Calculated properties

Ta (elemental tantalum) (Im-3m), migration of a substitutional Ge impurity atom into a neighboring V_Ta, jump vector (0.5, 0.5, 0.5) in fractional coordinates, jump length 2.86 Å; PBEsol + a wind-force scattering model (remark: the same calculation in r2SCAN missed its lab check; its sign is often wrong in transition metals); K (= Z*w·ρ, j ∥ jump direction, negative along the electron flow) 100 uOhm cm